Simulation summary

* WMoO6 (Cmm2), N substituting for O (site 3 of 4), 4.17% N: DFT (PBE) calculated widest band gap in the vicinity of the Fermi level 0.799 eV, calculated E_LUMO − E_HOMO 0.090 eV
* AlB2-type yttrium diboride, point defect Sc_Y, substitution level 1/8: optB86b-vdW electronic density of states near the Fermi level (within about 0.4 eV) 0.332 states/eV per atom
* BP (boron phosphide), film, in (110) orientation,, about 10 Å thick, with nitrogen in place of the outermost phosphorus: DFT (PBEsol) average nearest-neighbor distance ⟨dNN⟩ 1.766 Å, distance between the outermost atomic planes 6.982 Å, minimum distance d_min from a substitution site to any atom in the rest of the slab 1.537 Å
* BaSrZr₂O₆ (#121): DFT (PBE) formation energy from the elements -3.28 eV/atom
* K₃Ta₂NbO₉ (#123), neutral point defect V_Ta, 30-atom supercell, referenced to the pure elements: MACE-MPA-0 (machine-learned potential) formation energy E_f 16.85 eV
* Ge₃Si₃N₈ (#6), neutral point defect V_N (site 6 of 8), 28-atom supercell, referenced to the pure elements: PBEsol+D3(BJ) (remark: doubtful: it includes the strain energy of another functional's geometry) formation energy E_f 3.28 eV
* GeSb₂Se₂Te₂ (#160), freestanding sheet, 1 monolayer: DFT-LDA (remark: doubtful) E_vac − E_VBM 5.85 eV
* NbWTe₄ (#187), point defect As_Te (next to 3 Nb), substitution level 1/16: DFT (PBE) (remark: doubtful: the average over energy may be far from the value at the Fermi level itself, and can even change the other way) electronic density of states near the Fermi level (within about 0.4 eV) 0.484 states/eV per atom
* Al₂Si₂O₇, film, in (001) orientation,, ~9 Å thick, indexed on the ordered crystal's axes, outermost Al replaced by Ga: DFT-LDA E_vac − E_VBM 7.09 eV
* α-titanium (#194), neutral point defect V_Ti, 36-atom supercell: DFT (r2SCAN) electronic density of states near the Fermi level (within about 0.4 eV) 1.112 states/eV per atom
* Pt₃S₂Se₄ (#156), neutral point defect V_Pt (site 3 of 3), 36-atom supercell, referenced to the pure elements: rev-vdW-DF2 formation energy E_f 3.10 eV
* InAl₂N₃ (#8), point defect S_N (site 2 of 6), substitution level 1/18: AM05 (remark: doubtful: it includes the strain energy of another functional's geometry) substitution energy 3.02 eV
* NbMoW (#164): DFT (PBEsol) electronic density of states near the Fermi level (within about 0.4 eV) 0.541 states/eV per atom
* (010)-oriented Li₂TaNbO₆ surface (#38), t_film = 9.8 Å: DFT (PBEsol) average nearest-neighbor distance ⟨dNN⟩ 1.883 Å, separation of the film's two opposite outermost atomic planes 9.142 Å, separation of the closest pair of atoms 1.763 Å
* RuCoAl₂ (#166), point defect Sn_Al (next to 2 Co and 6 Ru), dopant: Sn, 25%: AM05 electronic density of states near the Fermi level (within about 0.4 eV) 0.337 states/eV per atom
* VNbO₄ (#119): DFT (PBE) atomic volume 12.4 Å3/atom
* Si₃GeSn₂ (#44): DFT (PBE) (remark: doubtful) electronic density of states near the Fermi level (within about 0.2 eV) 0.051 states/eV per atom
* O3-NaCoO2 (R-3m), (11-20) surface, 5.8 Å film: r2SCAN+rVV10 specific surface energy 2.21 J m-2
* CdI2-type GeI2 (P-3m1), sheet, 1 layer: rev-vdW-DF2 EA 3.90 eV
* (11-20)-oriented MgReN₂ surface (#194), t_film = 7.2 Å: DFT (r2SCAN) work function φ 4.33 eV
* AuCu2Sn3 (P-1), neutral Cu-on-Sn antisite (next to 2 Au and 4 Cu), 24-atom cell: DFT (PBEsol) average outward breathing displacement of the defect's nearest neighbours -0.103 Å, max. displacement of host atoms 0.180 Å
* Ge2SnN4 (Pm): optB88-vdW calculated bandgap energy 1.06 eV
* SnSb₂S₂Te₂ (#160), neutral point defect Sb_Te (3-fold site), 28-atom supercell, referenced to the pure elements: optB88-vdW (remark: doubtful: it includes the strain energy of another functional's geometry) formation energy E_f -0.02 eV
* (010)-oriented MgPbS₂ surface (#59), t_film = 14.2 Å: HSE06@PBE E_vac − E_VBM 4.96 eV
* CsRbRe₂N₄F₄ (#5): PET-MAD-S 1.6 (machine-learned potential) frequency of the highest optical mode at Γ in the computed cell 1067 cm⁻¹
* HfZr₂S₂Se₂Te₂ (#5), point defect Sb_Zr (site 1 of 2), substitution level 1/6: r2SCAN+D3(BJ) electronic density of states near the Fermi level (within about 0.4 eV) 0.197 states/eV per atom
* In2TeSe (R3m), sheet, 2 layers: PBE+D3(BJ) orientationally averaged effective hole mass (harmonic average) 1.641 m₀
* Hg₂TeSe (#115): DFT (PBEsol) bulk modulus 46 GPa
* (010)-oriented Ca₂WN₂ surface (#12), t_film = 5.2 Å: DFT (PBE) average nearest-neighbor distance ⟨dNN⟩ 2.113 Å, separation of the film's two opposite outermost atomic planes 2.651 Å, separation of the closest pair of atoms 1.876 Å
* RhNiAl₂ (#123): DFT (PBE) electronic density of states near the Fermi level (within about 0.2 eV) 0.439 states/eV per atom, mean Fermi velocity ⟨vF⟩ 4.499 10⁵ m/s, G_VRH 78.02 GPa, VRH-averaged elastic modulus E 203.9 GPa, C11 243.9 GPa, C12 135.4 GPa
* FeTeS (Pmn21), (010) surface, 14.6 Å film: DFT (PBEsol) (remark: doubtful: it includes the strain energy of another functional's geometry) specific surface energy 1.66 J m-2
* rhombohedral BiAlO3 (R3c), (11-20) surface, 10.7 Å film: optB88-vdW (remark: doubtful: it includes the strain energy of another functional's geometry) specific surface energy 1.54 J m-2